## VWCoNiB2 [Pmn21]
DFT (r2SCAN) results
calculated density: 10.61 g/cm^3
signed distance to the hull of all other phases (positive above): 22 meV/atom
energy of cohesion: 6.21 eV per atom
density of states at the Fermi level: 0.29 per eV per atom